Computed values

[r2SCAN+rVV10] hydroxylated MgO(111), with 13.1 bridging OH per nm², reaction O-H* + InMe3 → O-InMe2* + CH4 (first ligand exchange), 0.91 nm² supercell: calculated initial band gap E_g of the thin slab with its surface states = 3.22 eV, calculated band gap of the thin slab at the transition state (surface states included) = 2.97 eV, calculated E_gap (thin slab, incl. surface states, after reaction, any gas product removed) = 3.24 eV
[transition-state theory on optB88-vdW//r2SCAN+rVV10] methylated a-SiO₂ (SiOCH model) with 2.8 Si-CH₃ and 1.4 OH per nm², butanethiol adsorbed, 1.45 nm² supercell, gas pressure 10 Pa (remark: not checked against measurements; one patch of a glass that a learned potential made; the slab may have a lower form): log10 θ_eq of the intact molecule at 250 °C, neglecting reactions = -4.4
[DFT-HSE06] F on O's site in amorphous InGaZnO4 (cooled at 3 K/ps), at an O site originally bonded to Ga at 1.84 Å, In at 2.06 Å, In at 2.12 Å, Fermi level at the conduction band minimum, against ½F2 and ½O2 (remark: a learned potential made the glass; not checked against measurements; one site in one model): energy of formation for charge state +1 = -0.58 eV, energy of formation for charge state -1 = 1.03 eV
[PBEsol on HSE06 geometries] aluminum nitride AlN, N-site Cl, charge -1, spin 1/2, about Cs symmetry, nucleus: Al with 4 N at 1.87 to 1.90 Å, 5.22 Å from the atom with the most spin, mean of 2 alike (remark: the sign means little, as η is near 1): e²qQ/h of ²⁷Al = -2.32 MHz
[transition-state theory on ωB97M-V//r2SCAN+rVV10] adsorbate-free m-HfO₂(-111), ligand transfer O* + SOCl2 → O-SOCl* + Cl*, which hands Cl to a top Hf atom (originally bonded to 6 O), 1.31 nm² surface cell (remark: not checked against measurements; a higher saddle may lie on the way; the ligand ends on another atom; the saddle covers only a later part of the step): log10 k_ads→TS (s⁻¹) at 150 °C, adsorbed state as reactant = 11.2, log10 k_ads→TS (s⁻¹) at 250 °C, adsorbed state as reactant = 11.4, log10 k_ads→TS (s⁻¹) at 350 °C, adsorbed state as reactant = 11.6
[r2SCAN+rVV10] amorphous Al₂O₃ with 7.2 OH/nm², reaction SiH3(nBu) → SiH2(nBu)* + H* (SiH3(nBu) = butylsilane), 1.11 nm² supercell (remark: this method missed its lab check on barriers; one patch of a glass that a learned potential made; the slab has a lower form): apparent activation energy relative to the separated reactants = 0.18 eV
[DFT-PBEsol] Co (P6₃/mmc, #194), cleavage along a (0001) plane doped with Be at Co sites, 1 Be per 4 primitive in-plane unit cells (planar density 4.78 × 10¹⁴ cm⁻²), electrically neutral cell, fracture plane between layers initially 1.98 Å apart (remark: not checked against measurements): relaxed cleavage energy (sum over both faces) = 4.95 J/m²
[scalar-relativistic r2SCAN] an isolated pair of neutral Sc and Hg atoms, lowest electronic state found, classical scattering by the repulsive part of the potential, Sc striking Hg at rest, by laboratory energy (remark: not checked against measurements): nuclear stopping cross section at 122 eV = 169 eV Å², nuclear stopping cross section at 367 eV = 314 eV Å², nuclear stopping cross section at 1224 eV = 579 eV Å², nuclear stopping cross section at 3672 eV = 921 eV Å²
[HSE06 ΔSCF] SiO₂/GaN structure with polar interfaces, N atom (bonded to 4 Ga at 1.90 to 2.01 Å; 5.2 Å from the defect's centre; 0.7 Å into the GaN from the interface at the N face (000-1) of GaN) at an N vacancy (charge -1; 5.9 Å into the GaN from the interface at the N face (000-1) of GaN) in a stack (remark: atoms' shifts narrowly missed their lab check; one small model of the interface): N 1s XPS peak shift towards higher binding energy from the mean peak position inside defect-free GaN = -0.47 eV
[ωB97M-V//ωB97X-D3(BJ)] gaseous CuBr, name: copper monobromide (remark: includes a large, rough spin-orbit shift): vertical ionization energy = 9.48 eV
[ωB97M-V/SMD//B3LYP-D4] hydrolytic Si–N scission by the acid H₃O⁺(aq) in a Si(NH₂)₂F-NHSiH₃ cluster representing silicon nitride, 1 further explicit water, etchant at 1 mol/L, associative path (remark: this method missed its lab check; with so few waters the separated reactants lie too high, so the etchant seems too reactive): free energy of adduct intermediate IM3 with respect to the isolated reactants at 25 °C = -117.5 kJ mol⁻¹, ΔG(isolated reactants → Si–N cleavage TS4) at 25 °C = -98.2 kJ mol⁻¹, free energy of the product complex with respect to the isolated reactants at 25 °C = -125.8 kJ mol⁻¹
[PBEsol ΔSCF on r2SCAN+rVV10 geometries] bare Pt(111), Ru atom (in C8H10O2Ru; bonded to 6 C, and to Pt of the surface) of the adsorbed product of the step Ru(dmbd)(CO)3 → Ru(dmbd)(CO)2* + CO* (dmbd = 2,3-dimethylbutadiene), coverage 0.94 per nm² (remark: its lab check passed, but had no case like this; the program warned about the relaxation's electronic state; its calibration, in a metal, may not carry over; the product may have lower forms; less sure for a transition metal in a compound): binding energy E_b of the ruthenium 3d5/2 level with respect to the Fermi energy after calibration to one experimental line = 280.15 eV